Calculations on Cs2HfI6 in Fm-3m (carriers: both) with a calculation of masses (PBEsol's bands fitted to HSE06's, with spin-orbit coupling) yield an effective mass m* of electrons along the axis of smallest mass from the HSE06 hybrid functional of 1.44 m₀, an effective mass m* of electrons along the axis of largest mass from the HSE06 hybrid functional of 1.44 m₀, a conduction-band DOS effective mass from HSE06 of 3.28 m₀, an assured HSE06 electron DOS effective mass of 2.59 m₀, a N_v*K* (electrons, HSE06) of 3.4 and an assured HSE06 conduction-band complexity factor of 2.1.

Calculations on KNbS2 in P63/mmc, No. 194 (carriers: electrons) with a calculation of masses (PBEsol's bands fitted to HSE06's, without spin-orbit coupling) yield an effective mass m* of electrons along the axis of smallest mass from the HSE06 hybrid functional of 0.60 m₀, an effective mass m* of electrons along the axis of largest mass from the HSE06 hybrid functional of 0.75 m₀, a conduction-band DOS effective mass from HSE06 of 3.48 m₀, an assured HSE06 electron DOS effective mass of 1.67 m₀, a N_v*K* (electrons, HSE06) of 12.6 and an assured HSE06 conduction-band complexity factor of 7.2.